* YInSc2Te2 (P4mm), +1.6% biaxial strain in the (001) plane, other dimensions held: r2SCAN meta-GGA mean density of states in a window of roughly ±0.2 eV centred on E_F 0.900 states/eV per atom, strain energy per atom 4.473 meV per atom, direction-averaged in-plane stress σ_ip (positive for tension) 1.746 GPa
* hexagonal BaSiTeO₆ (#188): DFT (PBEsol) ε(0) 9
* orthorhombic ScHf₄Ti (#38), +2.4% biaxial strain in the (100) plane: r2SCAN meta-GGA wavenumber of the lowest-lying optical phonon at the Brillouin zone centre (negative if imaginary) 93.60 cm^-1
* tetragonal HfZrAuAg (#99): PET-MAD-S 1.6 (machine-learned potential) bulk elastic modulus 116 GPa
* tetragonal MgLa₂SiO₆ (#87), +2.4% biaxial strain in the (001) plane: DFT (PBEsol) (remark: without LO-TO splitting) highest-frequency Γ mode without LO–TO splitting 743 cm^-1
* orthorhombic Al₃NP₂ (#44): DFT (PBEsol) mean atomic volume 16 Å^3/atom
* orthorhombic ordered Al₀.₂₅Ga₀.₇₅As₀.₂₅Sb₀.₇₅ (#25): PET-MAD-S 1.6 (machine-learned potential) v_L (polycrystal) 4.340 km s⁻¹, transverse wave speed c_T in a polycrystalline solid 2.502 km s⁻¹, elastic-constant Debye temperature T_D 274.5 K
* monoclinic Na₂HgSnSSe₃ (#8): DFT (PBEsol) (remark: doubtful) mean high-frequency relative permittivity 6.176, direction-averaged n(0) 2.485
* trigonal RbKLiRhH₆ (#156): r2SCAN meta-GGA ε(0) 7
* monoclinic ordered SnMnS₁.₅Te₀.₅ (#6): HSEsol (remark: doubtful) electron effective mass m* 0.40 m_e
* orthorhombic ordered Hg₀.₂₅Zn₀.₇₅Se₀.₂₅Te₀.₇₅ (#25): DFT (PBEsol) mean atomic volume 28 Å^3/atom
* rhombohedral Cs₂SnHgCl₆ (#148), on the lattice of Cs2SnHgBr6: PET-OMAD-S (machine-learned potential) (remark: without LO-TO splitting) highest-frequency Γ mode without LO–TO splitting 164 cm^-1
* Pd5InP (P4/mmm): r²SCAN+rVV10 mean atomic volume 15 Å^3/atom
* rhombohedral CaMnF₆ (#148), -3% uniaxial strain along [0001]: HISS net magnetization 0.4 μ_B/atom
* monoclinic IrSbP (#14), +3% biaxial strain in the (001) plane, other dimensions held: DFT (PBEsol) wavenumber of the lowest-lying optical phonon at the Brillouin zone centre (negative if imaginary) 93.95 cm^-1
* ErNbAl4 (F-43m): MACE-MPA-0 (machine-learned potential) (remark: without LO-TO splitting) highest-frequency Γ mode without LO–TO splitting 435 cm^-1